Calculated properties

When Ca₂EuWO₆ (R3) is calculated with r2SCAN meta-GGA, the net moment is 0.70 μB per atom.